Compound	Symmetry	System	Functional	Remark	Result
TaVN2 (tantalum vanadium nitride)	P-6m2	-	DFT (PBE)	-	ΔHf -1.11 eV per atom
CoCuAl	I4mm	(100) surface, 4.3 Å film	r2SCAN meta-GGA	-	density of electronic states g(E) within roughly 0.2 eV on either side of the Fermi level 1.075 states/eV per atom
TaSTe	R3m	ultrathin sheet, 2 layers	r2SCAN+D3(BJ)	-	mean NN distance 2.577 Å; thickness d from the bottommost to the topmost atom 9.925 Å; mean interlayer d-spacing 6.581 Å
Ta2AsP	Imm2	Si substituting for P, 1 in 9	r2SCAN meta-GGA	doubtful: the average over energy may be far from the value at the Fermi level itself, and can even change the other way	density of electronic states g(E) within roughly 0.4 eV on either side of the Fermi level 0.200 states/eV per atom